Calculated properties

## Sn3SiC (space group Cm)
r²SCAN results
mean distance between the Sn site and its first-shell neighbors: 2.571 Å

## BaSn2O5 (space group C2/m)
r²SCAN results
mean distance between the Sn site and its first-shell neighbors: 2.098 Å

## Co2CuSn4 (space group C2/m)
r²SCAN results
mean distance between the Sn site and its first-shell neighbors: 3.031 Å